Simulation summary

RhLaH6 (space group R-3m) was studied in r2SCAN, where its lowest ω_opt(Γ) (< 0 if imaginary) equals 78.67 1/cm.

ordered Mg0.5Cd0.5O (space group C2/c) was studied in OFR2, where its computed smallest direct gap equals 1.314 eV.

ZrTiZn (space group P4/nmm) was studied in HSE06, where its B0 equals 110 GPa.

Mo6WNb3 (space group Amm2) was studied in PET-OMat-S (machine-learned potential), where its transverse acoustic velocity vT in polycrystalline form equals 2.973 km s⁻¹ and its elastic-constant Debye temperature TD equals 389.6 K.

Within PBEsol, Fe3NiCo2 (space group C2/m) is found to have a V/N of 10.9 Å^3/atom.

Within r2SCAN, Bi3Zn4Ba2P (space group C222) (remark: doubtful) is found to have a density of states N(E) averaged over approximately EF ± 0.2 eV of 0.233 states/eV per atom.

Al2NiCo (space group Cm) was studied in rev-vdW-DF2, where its density of states N(E) averaged over approximately EF ± 0.2 eV equals 0.544 states/eV per atom and its ⟨vF⟩ equals 3.317 10⁵ m/s.

AuTa3 (space group P4/mmm) was studied in r2SCAN (remark: without LO-TO splitting), where its highest Γ-point phonon frequency equals 179 1/cm.

Within WC, AlTa4Ge (space group I422) is found to have a density of states N(E) averaged over approximately EF ± 0.2 eV of 0.614 states/eV per atom.

Within GAM, ordered Hg0.25Zn0.75S0.25Te0.75 (space group P3m1) is found to have a G_VRH of 12.98 GPa, a VRH-averaged elastic modulus E of 34.64 GPa, a c11 of 48.14 GPa, a c12 of 32.07 GPa, a c13 of 19.65 GPa and a c33 of 76.33 GPa.

Within AM05, ordered Mg0.25Zn0.75S0.625Se0.375 (space group P3m1) is found to have a computed smallest direct gap of 1.681 eV.

GaZn2PN4 (space group I-4) (+1% biaxial strain parallel to (001)) was studied in PET-MAD-S 1.6 (machine-learned potential) (remark: without LO-TO splitting), where its highest Γ-point phonon frequency equals 860 1/cm.

Within r²SCAN+SOC, L12 Cu3Fe (remark: not the ground state) is found to have a net magnetic moment μ of 0.75 μB per atom.

ReMoS3Te (space group P3m1) was studied in HSE06+D3(BJ), where its heat of formation equals -0.60 eV/atom.

LaCaCsBr6 (space group P312) was studied in HSE06 (remark: doubtful: it includes the strain energy of another functional's geometry), where its heat of formation equals -2.25 eV/atom.

Within MVS, Ba2AlNbO6 (space group Fm-3m) (remark: doubtful) is found to have a direction-averaged hole mass mh (harmonic mean) of 1.221 mₑ.

InGa2AlSb2As2 (space group Cm) (-2% uniaxial strain along [001]) was studied in r2SCAN, where its lowest ω_opt(Γ) (< 0 if imaginary) equals 48.62 1/cm.

Within PBEsol, MgZrSc2 (space group Pmm2) is found to have a V/N of 22.7 Å^3/atom.

Within PBEsol, NiIr2 (space group P-3m1) (remark: without LO-TO splitting) is found to have a highest Γ-point phonon frequency of 268 1/cm.

Within TM, Bi2O2Te (space group I4/mmm) is found to have a density of states N(E) averaged over approximately EF ± 0.2 eV of 0.043 states/eV per atom.

Al4NiLaGe2 (space group R-3m) was studied in r²SCAN+rVV10, where its heat of formation equals -0.57 eV/atom.

Within PBEsol, SrAu4ZnIn (space group I-4m2) is found to have a heat of formation of -0.44 eV/atom.

ordered LaRu2Si1.5Ge0.5N (space group Amm2) was studied in r2SCAN, where its heat of formation equals -0.91 eV/atom.

Within HISS, Re2SSeTe2 (space group R3m) is found to have a computed energy gap of 0.00 eV.

Mg2Hg2S2SeTe (space group Cm) was studied in HSE06 (remark: doubtful), where its direction-averaged hole mass mh (harmonic mean) equals 0.482 mₑ.

ScLaO3 (space group Imma) was studied in PBEsol, where its lowest ω_opt(Γ) (< 0 if imaginary) equals 65.29 1/cm.

cubic LaOF (space group F-43m) was studied in MS2, where its computed energy gap equals 5.21 eV.

Within WC, Hg3SSeTe (space group P3m1) is found to have a computed energy gap of 0.00 eV.

ordered Sn0.5Ge1.5C (space group P3m1) (-0.8% biaxial strain parallel to (0001)) was studied in r2SCAN, where its out-of-plane strain normal to (0001) equals 0.309 %.

Within LDA, MgCaO2 (space group Pmmn) is found to have an orientationally averaged electronic relative permittivity εr,∞ of 3.654 and a n∞ (orientational average) of 1.911.

MgCd2SeTe2 (space group Imm2) was studied in PET-OMAD-S (machine-learned potential), where its G_VRH equals 13.17 GPa, its VRH-averaged elastic modulus E equals 35.74 GPa, its Poisson's ratio (Hill) equals 0.357, its vL (polycrystal) equals 3.402 km s⁻¹, its transverse acoustic velocity vT in polycrystalline form equals 1.606 km s⁻¹ and its elastic-constant Debye temperature TD equals 170.2 K.

Within r2SCAN, CsRbLi2Hg2Se4 (space group Cmm2) (on the lattice of CsRbLi2Hg2Te4) is found to have a computed smallest direct gap of 2.321 eV.